Calculated properties

Task: estimate the rev-vdW-DF2 result for the reaction SiH2Cl2* → SiH2Cl* + Cl* on Si-terminated TaSi2(10-12) precovered with 15.7 F per nm² (1.53 nm² cell) (remark: this method missed its lab check on clean surfaces' barriers; the layer has a lower arrangement that the search missed; the surface itself rearranges; counts from the reactant's rearranged layer; the top may be too high, as its layer is in a higher form than the reactant's; the search may have missed a lower arrangement of the layer; may include a further rebuilding of the surface; it binds differently on the clean surface).
Answer: transition-state energy relative to that on the clean surface, both referenced to the gas phase 3.28 eV

Task: estimate the r2SCAN+rVV10 result for the band of the antisymmetric C-H stretch of CH3 bonded to O (4 modes per cell) at the reacting site after the step N-H* + Si(nPr)(OMe)3 → N-Si(nPr)(OMe)2* + MeOH on β-Si3N4(0001) covered with NH2 (6.0 nm⁻²) and NH (6.0 nm⁻²) (1.5 nm² surface cell) (remark: such values missed their lab check in r2SCAN+rVV10; the product may have lower forms).
Answer: harmonic vibrational frequency of the band's lowest mode 3047 1/cm, max. harmonic freq. in the band 3076 1/cm, harmonic vibrational frequency for an electric field normal to the surface 3073 1/cm and harmonic frequency ω as probed by a surface-parallel IR field 3060 1/cm

Q: What does rev-vdW-DF2//r2SCAN+rVV10 give for the reaction O-SiH2(NHtBu)* + H2O → O-SiH2(OH)* + tBuNH2 (co-reactant's ligand exchange; following O-H* + SiH2(NHtBu)2 → O-SiH2(NHtBu)* + tBuNH2; the grafted Si is bonded to two O of the surface) on hydroxylated monoclinic-phase HfO2 (-111), OH site density 2.3 per nm² terminal plus 2.3 per nm² bridging (1.31 nm² supercell) (remark: r2SCAN+rVV10 missed its lab check on barriers; a higher saddle may lie on the way; the barrier may be largely the molecule's release from another site)?
A: The activation barrier relative to the adsorbed state is 1.89 eV and the TS energy vs. separated reactants is 0.67 eV.

Q: What does RPBE//rev-vdW-DF2 give for Ni(iPr-amd)2 adsorbed on Al-terminated Ni2Al3(10-11) (iPr-amd: N,N'-diisopropylacetamidinate) (remark: the same calculation in rev-vdW-DF2 missed its lab check on binding energies; some starts fell apart, so it may be short-lived)?
A: The harmonic ΔG_ads at 200 °C, 10 Pa is -0.26 eV, the harmonic ΔG_ads at 300 °C, 10 Pa is 0.13 eV and the harmonic ΔG_ads at 400 °C, 10 Pa is 0.50 eV.

Q: What does harmonic transition-state theory on rev-vdW-DF2 give for the reaction AlH* → Al* + H* on Al-terminated D023-ZrAl3(110) (remark: this method missed its lab check on barriers)?
A: The decadic logarithm of the forward rate coefficient in s⁻¹ at 200 °C is 9.1, the decadic logarithm of the forward rate coefficient in s⁻¹ at 300 °C is 9.8, the decadic logarithm of the forward rate coefficient in s⁻¹ at 400 °C is 10.3 and the log₁₀(k_−1/s⁻¹), reverse step, per site with θ = 1 for each reacting adsorbate, T = 300 °C is 8.1.

Task: estimate the RPBE//rev-vdW-DF2 result for the reaction Mo(CO)6(g) + N2H4(g) → MoN(s) + 6 CO(g) + 1/2 H2(g) + NH3(g) (remark: this method missed its lab check, putting depositions too far uphill).
Answer: electronic energy of reaction 2.90 eV, Gibbs free energy change at 200 °C for gaseous reactants and products each at 1 bar -1.25 eV, Gibbs free energy change at 300 °C for gaseous reactants and products each at 1 bar -2.01 eV and Gibbs free energy change at 400 °C for gaseous reactants and products each at 1 bar -2.76 eV

Q: What does RPBE on rescaled r2SCAN geometries give for an isolated 3.02 nm thick (0001) slab of hexagonal MoP (#187) (19-atomic-layer slab, Mo termination on both surfaces, ordered O overlayer adsorbed on the upper one at a coverage of 5.5 atoms/nm², 300 K, current ∥ [11-20]) (remark: not checked against measurements)?
A: The G_ball/W (ΔEF = -0.2 eV) is 20.3 G₀/nm, the G_ball/W (ΔEF = -0.1 eV) is 21.3 G₀/nm, the G_ball/W (ΔEF = +0.1 eV) is 20.1 G₀/nm and the G_ball/W (ΔEF = +0.2 eV) is 19.6 G₀/nm.

Task: estimate the G0W0@ωB97X-D3(BJ)//ωB97X-D3(BJ) result for gaseous Cr(CO)2 (name: dicarbonylchromium) (remark: not checked against measurements; spin-contaminated).
Answer: binding energy of occupied level 1 counted down from the HOMO, degenerate levels counted once 5.6 eV, binding energy of occupied level 2 counted down from the HOMO, degenerate levels counted once 7.6 eV, binding energy of occupied level 3 counted down from the HOMO, degenerate levels counted once 7.9 eV, binding energy of occupied level 4 counted down from the HOMO, degenerate levels counted once 8.3 eV, binding energy of occupied level 5 counted down from the HOMO, degenerate levels counted once 8.4 eV and binding energy of occupied level 6 counted down from the HOMO, degenerate levels counted once 13.4 eV

Task: estimate the r2SCAN meta-GGA result for a lattice Al atom given an initial recoil energy in cubic AlAs (#216) (17.2 eV PKA bonded to 4 As, 144-atom supercell, 0 K, recoil along [1 1 0.17], 28° from the direction to a bonded neighbor, impact parameter 0.5 Å relative to the Al atom 4.0 Å ahead, single trajectory) (remark: not checked against measurements).
Answer: trajectory's peak potential energy above that of the defect-free crystal 13.60 eV

Q: What does r2SCAN on HSE06 geometries give for F on O's site next to a vacancy of O in cubic Y2O3 (Ia-3) (charge 0, spin 1/2, about C1 symmetry, nucleus: Y with 6 O at 2.24 to 2.36 Å, 3.76 Å from the atom with the most spin) (remark: hardly checked against measurements for such a metal; the orbital term is left out, and may be large; the isotropic part lacks core polarization)?
A: The isotropic HFCC of ⁸⁹Y is -9.07 MHz and the ⁸⁹Y uniaxial hyperfine constant (A∥ − a_iso)/2 is -2.18 MHz.

Task: estimate the HISS result for Tc on Ti's site in rutile TiO2 (P42/mnm) (net spin 2 μB at charge +1 and 3 μB at charge 0) (remark: depends on the cell's size; such values missed their lab check).
Answer: vertical PL energy, conduction band electron captured by the defect at q = +1 1.43 eV and vertical photoionisation energy for electron release from charge state 0 3.52 eV

Q: What does r2SCAN+rVV10//rev-vdW-DF2 give for SiH3SiH2SiH2 on Si-terminated Mo3Si(110) with 14.8 F atoms per nm² preadsorbed (supercell area of 1.35 nm²) (remark: the same calculation in rev-vdW-DF2 missed its lab check on clean surfaces; the surface itself rearranges; the layer rearranges into a lower form than its reference; the layer has a lower arrangement that the search missed; may include a further rebuilding of the surface)?
A: The formation energy relative to SiH4(g) and H2(g) is -0.49 eV.

Q: What does ωB97M-V/C-PCM//B3LYP-D4 give for the aqueous cleavage of the Si-O bond of Si(OH)F2-OH by HF2⁻ with NH4⁺ (3 further explicit waters, etchant at 1 mol/L, its parts already together, associative path) (remark: this method missed its lab check)?
A: The free energy of activation ΔG_act (25 °C, max. rise from reactants or any prior minimum) is 32.7 kJ mol⁻¹ and the log10 of the per-bond transition state theory rate in s⁻¹ at 25 °C with 1 M preformed etchant complex is 7.1.

Q: What does r2SCAN meta-GGA give for a Zn atom (bonded to 4 O; 3.20 Å from the defect) at interstitial H (charge +1; as a hydroxyl; nearest metals Zn at 2.4 Å, Ga at 2.6 Å, Zn at 2.6 Å, Zn at 2.7 Å and In at 2.8 Å) in amorphous multicomponent oxide with In, Ga and Zn cations in a mole ratio of 5:1:6 (remark: not checked against measurements; a learned potential made the glass; without the cell's charged background, about 0.2 eV higher per unit of positive charge; with the core hole its sign may differ)?
A: The initial-state Zn 1s core-level shift (CLS) from the mean Zn binding energy in the defect-free film is -0.26 eV and the change in the atom's initial-state Zn 1s binding energy on introducing the defect is 0.01 eV.

Task: estimate the rev-vdW-DF2 on r2SCAN+rVV10 geometries result for the reaction Si-O + H2S → Si-SH + H-O of one molecule with one Si-O bond in porous low-k organosilicate glass (SiCOH) with two methyl groups per three Si atoms (simulated as Si27C18O45H54) (minimum over the sampled bonds of this type) (remark: the same calculation in r2SCAN+rVV10 missed its lab check on reaction energies; the glass is a bond-switching model).
Answer: energy of reaction from the separated gas molecule and glass, negative when energetically favored 0.11 eV

Task: estimate the r2SCAN molecular dynamics result for the recoil ejection of Si(OH) from the surface of amorphous SiO2 with surface OH, after rearrangement (single trajectory, recoil energy 25.65 eV, whole Si(OH) group kicked along the outward surface normal, 3 Si–O bonds to the surface, group's Si atom 1.69 Å below the topmost atom, 1.45 nm² cell, 0 K) (remark: a learned potential made the glass).
Answer: Si(OH) restoring force (t = 5.13 fs) 9.70 eV/Å, Si(OH) restoring force (t = 10.38 fs) 11.83 eV/Å, Si(OH) restoring force (t = 17.06 fs) 6.98 eV/Å, Si(OH) restoring force (t = 24.55 fs) 6.22 eV/Å, Si(OH) restoring force (t = 33.16 fs) 3.53 eV/Å and Si(OH) restoring force (t = 43.54 fs) 2.31 eV/Å

Task: estimate the ωB97M-V//ωB97X-D3(BJ) result for the gas-phase dissociative electron attachment e⁻ + CoCp(PF3) → CoCp + PF3⁻ (remark: not checked against measurements).
Answer: reaction threshold energy from thermochemistry at 0 K 2.03 eV

Q: What does rev-vdW-DF2 give for SiClOCH(CH3)2/Ti5Si3(0001) with mixed Si/Ti termination (remark: the program warned about an electronic state)?
A: The d_min(O–Ti), adsorbate O to surface Ti is 2.07 Å, the d_min(Si–Ti), adsorbate Si to surface Ti is 2.44 Å, the d_min(Cl–Ti), adsorbate Cl to surface Ti is 2.50 Å, the internal C-C bond length of the adsorbate is 1.52 Å, the intramolecular C–O bond length of the adsorbed species is 1.47 Å and the intramolecular O–Si bond length of the adsorbed species is 1.75 Å.

Q: What does r2SCAN meta-GGA give for Rh (Fm-3m) (in tension along [211], other stresses relaxed) (remark: run without spin, though a magnetic state lies lower at the highest stress; past the first instability in r2SCAN)?
A: The ΔV/V0 at 10% tensile strain is 5.3 %, the ΔV/V0 at 12.5% tensile strain is 6.4 %, the ΔV/V0 at 15% tensile strain is 7.3 % and the ΔV/V0 at 17.5% tensile strain is 8.1 %.

Task: estimate the rev-vdW-DF2//r2SCAN+rVV10 result for the reaction SnCl3* → SnCl2* + Cl* (decomposition of an adsorbed fragment; the group's Cl moves to a surface Si atom that is three or more bonds from its site, and its Sn atom bonds to a surface Si atom that is three or more bonds from its site) at the two atoms of one dimer (Si-SnCl3 and Si-Cl) on clean Si(001)-(2×1) apart from the reaction site (2.36 nm² supercell) (remark: r2SCAN+rVV10 missed its lab check on barriers; a higher saddle may lie on the way; may be too high, as neighbouring dimers tilt alike at a saddle; the saddle covers only a later part of the step; the saddle covers only part of the step; the surface rearranged as it relaxed).
Answer: reverse barrier -0.02 eV

Task: estimate the PBEsol on HSE06 geometries result for a Sc atom occupying an Al lattice site next to a vacancy on the Al sublattice in AlN (charge -1, spin 1, about Cs symmetry, nucleus: N with 4 Al at 1.89 to 1.90 Å, 2.91 Å from the atom with the most spin, mean of 2 alike).
Answer: a_iso(¹⁴N) 1.31 MHz, ¹⁴N anisotropic hyperfine constant b (A∥ = a + 2b) 1.05 MHz, ¹⁴N nuclear quadrupole coupling constant -0.06 MHz and N↑ − N↓ in the atom's Voronoi cell 0.038 electrons

Q: What does r2SCAN+rVV10//rev-vdW-DF2 give for Si2H6 adsorbed on Si-terminated CoSi2(111) precovered with 1.3 iPr-amd per nm² (1.49 nm² cell, iPr-amd: N,N'-diisopropylacetamidinate) (remark: the same calculation in rev-vdW-DF2 missed its lab check on clean surfaces)?
A: The energy of adsorption (negative = exothermic) is -0.31 eV.

Task: estimate the r2SCAN meta-GGA result for interstitial O paired with Mg substituting for Mo in cubic Mo (#229) (108-site supercell, pair separation 1.84 Å, 4 common host neighbors, O coordinated by 5 Mo).
Answer: d_min(O-Mo) 1.95 Å

Q: What does r2SCAN+rVV10 give for the etch step (*Ge)GeH2(OH) + H2O(g) → *GeH + GeH2(OH)2(g) (H2O breaking the last Ge-Ge back bond) on H-covered Ge(111) with one adatom bound to each topmost Ge (cell area 1.25 nm²)?
A: The zero-point energy correction to the barrier relative to the adsorbed reactant is 0.00 eV, the zero-point vibrational energy (ZPVE) contribution to the transition state energy relative to isolated reactants is 0.07 eV, the ΔZPE_ads (before reaction) is 0.07 eV and the ΔZPE of reaction (isolated reactants to isolated products) is -0.02 eV.

Task: estimate the CCSD(T)//ωB97X-D3(BJ) result for cleavage of the TiF3(CO)–F bond in gas-phase TiF4(CO) (remark: not checked against measurements).
Answer: bond dissociation energy at 0 K 5.62 eV

Q: What does ωB97M-V//ωB97X-D3(BJ) give for gaseous Pd(NH2)(hfac) (name: amido(hexafluoroacetylacetonato)palladium) (remark: not checked against measurements)?
A: The ionisation energy (vertical) is 9.24 eV, the AIE is 8.42 eV, the electron affinity (vertical) is 1.81 eV and the adiabatic electron affinity (AEA) is 2.50 eV.

Task: estimate the HSE06 hybrid DFT result for V_S–Se_S vacancy–substitution complex, coplanar, in isolated monolayer 2H-WS2 (remark: not checked against measurements).
Answer: formation energy in the 0 charge state from solid Se and α-S 3.44 eV

Q: What does GGA-PBEsol give for In/Gd co-doped zinc-blende AlN (4.17% In and 4.17% Gd, as fractions of cation sites) (fully relaxed, single Al44In2Gd2N48 SQS) (remark: not checked against measurements)?
A: The energy above the wurtzite phase is 44.4 meV per formula unit.

Q: What does r2SCAN meta-GGA give for a Ge dangling bond back-bonded to three Si atoms near the SiO2/relaxed Si0.75Ge0.25(001) interface (0.5 Å into the Si0.75Ge0.25 from interface 2, total charge 0, reaction: Ge• + H2O → Ge-OH + H) (remark: one path at one site in one model; the released atom ends up bonded, not free; an end point may not be fully relaxed; the products have a lower arrangement; only H's modes are counted; not checked against measurements)?
A: The forward-barrier shift from zero-point motion with hydrogen is -0.216 eV, the ΔE_ZPE‡ (forward, D) is -0.153 eV, the zero-point energy correction to the reverse barrier for hydrogen is -0.068 eV, the ZPE(transition state) − ZPE(final state) for deuterium is -0.048 eV, the ΔE_ZPE (reaction, H) is -0.148 eV and the ZPE(final state) − ZPE(initial state), D isotope is -0.105 eV.

Q: What does PBE0-D3(BJ)/SMD//B3LYP-D4 give for the reaction of the F⁻ anion with GeH(SiH3)2–OH (model compound for SiGe) that cleaves the Ge–O linkage in water (3 additional explicit water molecules, 1 M etchant, associative mechanism) (remark: this method missed its lab check; rough, as its top isn't a saddle)?
A: The free energy of activation ΔG_act (25 °C, max. rise from reactants or any prior minimum) is 89.9 kJ mol⁻¹ and the log10 of the per-bond transition state theory rate in s⁻¹ at 25 °C in 1 M etchant is -3.0.

Q: What does r2SCAN+rVV10//rev-vdW-DF2 give for the reaction SiCl4* → SiCl3* + Cl* on Si-terminated tetragonal WSi2(112) precovered with 2.4 O per nm² (1.24 nm² cell) (remark: the same calculation in rev-vdW-DF2 missed its lab check on clean surfaces' barriers; the layer has a lower arrangement that the search missed; counts from the reactant's rearranged layer; the top may be too high, as its layer is in a higher form than the reactant's)?
A: The TS energy vs. gas-phase reactant is 0.56 eV.

Task: estimate the r2SCAN+rVV10 result for a shorted MIM structure of (001)-oriented P4mm PbZr0.5Ti0.5O3 with (101)-oriented, oxygen-terminated RuO2 plates (11 cation planes thick, ending in (Zr,Ti)O2, ordered alloy, rutile RuO2 strained to fit the film, abrupt single-domain model, at the interface that the polarization points toward) (remark: not checked against measurements; the electrode is strained by up to 5.5%; an electrode reconstructed; the film reconstructed here).
Answer: areal density of Zr(film)–Ru(electrode) contacts 8.4 per nm², shortest contact distance between film Zr and electrode Ru atoms 2.88 Å and average Zr(film)–Ru(electrode) contact distance 3.25 Å